Calculated properties

* K4SnGeSe2Te2 (space group Pm): r²SCAN calculated electronic band gap 1.14 eV
* Pb2AgLiI6 (space group #146): LDA calculated electronic band gap 2.27 eV
* La3K3S3Te2Se (space group #8): HSE06 calculated electronic band gap 2.65 eV
* tetragonal MoSrO4, +0.75% biaxial strain parallel to (001): sX-LDA calculated electronic band gap 5.04 eV